Calculated properties

MgSc3Se [Cmcm, orthorhombic] by SevenNet-l3i5 (machine-learned potential) (remark: doubtful: it relaxed to a cell whose proportions differ from the given one's by over 8%; without LO-TO splitting) -> top optical phonon 275 cm⁻¹
LiCa4TaNb2O12 [I4/mmm, tetragonal] by DFT-PBEsol (remark: doubtful) -> hole mass (harmonic mean over directions) 1.235 m_e
Pt3NiTe8 [R-3m, rhombohedral] by rev-vdW-DF2 -> density of states within about 0.4 eV of the Fermi level 0.453 states/eV per atom
Pb4CdS3Se2 [I4/mmm] by DFT (r2SCAN) -> volume 27.0 Å³ per atom
Sc2TaFe [Imm2] by DFT (r2SCAN) -> lattice constant a 3.174 Å, lattice constant b 4.777 Å, lattice constant c 9.549 Å, density 7.494 g/cm³, mean distance to the nearest neighbour 2.591 Å
TiMo4Ge3 [I4/mmm, tetragonal] by hybrid DFT (HSE06) -> energy of formation -0.01 eV per atom
Zr2NiS4 [Cm, monoclinic], -1.5% uniaxial strain along [010] by DFT (r2SCAN) (remark: doubtful: the gap is so narrow that the bands may be crossed or inverted) -> computed smallest direct gap 0.089 eV
Mg2Au2Ga [Fdd2, orthorhombic] by DFT-PBEsol -> density of states within about 0.2 eV of the Fermi level 0.314 states/eV per atom, energy relative to the Immm structure 22.58 meV/atom
UPtPb [P-62m] by PET-OMat-S (machine-learned potential) -> elastic constant C44 34.65 GPa, Poisson's ratio (Hill average) 0.388, longitudinal speed of sound in a polycrystal 2.901 km/s, transverse speed of sound in a polycrystal 1.240 km/s, elastic Debye temperature 145.9 K
BaHgAsF [P4/nmm, tetragonal] by MS0 -> energy of formation -1.84 eV per atom
NbCo3Ni2 [P4/mmm, tetragonal] by MACE-MPA-0 (machine-learned potential) -> lowest optical phonon at the zone centre (negative if imaginary) 100.7 cm⁻¹
Ga2AsP [Pmc21, orthorhombic] by hybrid DFT (HSE06) -> bulk modulus 79 GPa
Sr2Ag2SeTeF2 [Cmm2, orthorhombic] by hybrid DFT (HSE06) -> computed band gap 2.02 eV
GeAs2Te4 [R-3m, rhombohedral] by r²SCAN+rVV10 -> volume 27.8 Å³ per atom
Kr [Fm-3m], at 8 GPa by r²SCAN+D3(BJ) -> volume 28.5 Å³ per atom
C8H7BrO2 [P-1] by DFT (LDA) (remark: doubtful) -> hole mass (harmonic mean over directions) 3.310 m_e
CO2 [Pbcn, orthorhombic], at 1.5 GPa by HSE06+D3 (remark: doubtful) -> hole mass (harmonic mean over directions) 2.697 m_e
VC [Cmcm, orthorhombic] by DFT (LDA) -> density of states within about 0.2 eV of the Fermi level 0.518 states/eV per atom, mean Fermi velocity 4.598 10⁵ m/s
stillwellite-type CaBPO5 by DFT-PBEsol -> energy of formation -2.77 eV per atom
MgCd2SSe2 [Cm, monoclinic] by DFT-PBEsol (remark: doubtful) -> mean electronic relative permittivity 6.107, long-wavelength refractive index (mean over directions) 2.471
Ca5Ir3S12 [P-62m, hexagonal], +1.6% uniaxial strain along [1-100], other dimensions held by DFT (r2SCAN) -> mean distance to the nearest neighbour 2.496 Å, shortest distance from Ca to its first shell of neighbours 2.767 Å, longest distance from Ca to its first shell of neighbours 2.957 Å
YSc4InN6 [P2/m, monoclinic] by DFT (r2SCAN) -> volume 12.2 Å³ per atom
HfZr3O8 [P1, triclinic], +1.5% biaxial strain in the (001) plane by DFT (r2SCAN) -> lattice constant a 5.135 Å, lattice constant b 5.161 Å, lattice constant c 5.218 Å, density 6.967 g/cm³, mean distance to the nearest neighbour 2.082 Å, shortest distance from O to its first shell of neighbours 2.044 Å
PbCd2SeTe2 [P3m1, trigonal] by SCAN+rVV10 -> computed smallest direct gap 0.563 eV